First-principles data

Zn5Dy4Ge6 (space group Cmc21, No. 36) by r2SCAN => volume 19.7 Å³/atom
Y6Si2BiTe3 (space group C2/m, No. 12) by r²SCAN+rVV10 => volume 28.2 Å³/atom